* Al7P2As3Sb2 [R3m], -1.5% biaxial strain in the (10-10) plane: DFT-r2SCAN min. optical phonon freq. at Γ (imag. as negative) 37.76 cm^-1
* Ag2CuSn [I4/mmm, no. 139]: PET-MAD-S 1.6 (machine-learned potential) min. optical phonon freq. at Γ (imag. as negative) 79.35 cm^-1
* Hg2MgTe4Zn [R3m, no. 160]: DFT-PBEsol min. optical phonon freq. at Γ (imag. as negative) 18.80 cm^-1
* BeS4Zn3 [P3m1, no. 156]: DFT-PBEsol min. optical phonon freq. at Γ (imag. as negative) 59.36 cm^-1, ε_∞ (isotropic average) 5.853, κ_l,avg (300 K) 22.39 W/(m K), κ_L (⊥ c, 300 K) 23.61 W/(m K), lattice thermal conductivity κ_L along c at room temperature 19.95 W/(m K), κ_l,avg (300 K, no isotope scattering) 23.90 W/(m K)
* N3Cl [Cmc21], at 4 GPa: HSE06+D3 min. optical phonon freq. at Γ (imag. as negative) 84.61 cm^-1
* GeSi2N4 [Fd-3m], at 7.5 GPa: DFT-PBEsol min. optical phonon freq. at Γ (imag. as negative) 264.7 cm^-1, κ_l,avg (300 K) 110.1 W/(m K), κ_l,avg (300 K, no isotope scattering) 122.4 W/(m K)
* SSeTe4Zr3 [P3m1, no. 156], (0001) in-plane biaxial strain of +1%: rVV10 min. optical phonon freq. at Γ (imag. as negative) 18.83 cm^-1
* CdHgSeTe [Pm, no. 6], +1.6% uniaxial deformation along [001], cell otherwise fixed: MACE-MPA-0 (machine-learned potential) min. optical phonon freq. at Γ (imag. as negative) 23.08 cm^-1